Calculated properties

Formula & Space group & System & Theory & Remark & Defect formation energy [eV] \\
\hline
Mg$_{5}$Rh$_{2}$Pt & Pbam, No. 55 & neutral v$_{\mathrm{Mg}}$ defect (13-fold site), 32 atoms per supercell, pure elements as reference & rev-vdW-DF2 & doubtful: it includes the strain energy of another functional's geometry & 2.19 \\
PdSnSe$_{4}$ & - & neutral Se$_{\mathrm{Sn}}$ defect in a sheet, 36 atoms per supercell, pure elements as reference & MS-B86bl & doubtful: it includes the strain energy of another functional's geometry & 1.84 \\